First-principles data

Hg2Zn3SeS2Te2 (Cm, monoclinic) / Stillinger-Weber (force field) / polycrystalline shear wave velocity: 2.031 km s⁻¹ / elastic-constant Debye temperature TD: 229.6 K
Fe4Co3 (I4/mmm) / PBEsol / polycrystalline shear wave velocity: 3.400 km s⁻¹ / elastic-constant Debye temperature TD: 508.0 K
Cu2ZnGa2Se3S2 (Cm, monoclinic) / MACE-MPA-0 (machine-learned potential) / polycrystalline shear wave velocity: 2.318 km s⁻¹ / elastic-constant Debye temperature TD: 277.7 K
Li2SnPb3Cl10 (P1, triclinic) / MACE-MPA-0 (machine-learned potential) (remark: doubtful: it relaxed to a cell whose proportions differ from the given one's by over 8%) / polycrystalline shear wave velocity: 1.163 km s⁻¹ / elastic-constant Debye temperature TD: 124.2 K
ZrTi3Cu2Au6 (I4mm, tetragonal) / PET-OMat-S (machine-learned potential) / polycrystalline shear wave velocity: 1.808 km s⁻¹ / elastic-constant Debye temperature TD: 236.9 K
Pt4Ni4Ga (I4/mmm, tetragonal) / PBEsol / polycrystalline shear wave velocity: 2.424 km s⁻¹ / elastic-constant Debye temperature TD: 345.9 K
Zn3CdGa2N2O4 (P1, triclinic) / SevenNet-l3i5 (machine-learned potential) / polycrystalline shear wave velocity: 2.905 km s⁻¹ / elastic-constant Debye temperature TD: 414.2 K
ScCu2AlGa2 (Cccm, orthorhombic) / PBEsol / polycrystalline shear wave velocity: 3.297 km s⁻¹ / elastic-constant Debye temperature TD: 440.0 K